Computed values

Calculations on tetragonal Sr4NiPd3B4N4 (space group #111) (temperature: 900, phases: crystal) with r2SCAN meta-GGA yield an AIMD crystal volume at 900 K of 15.03 A^3/atom.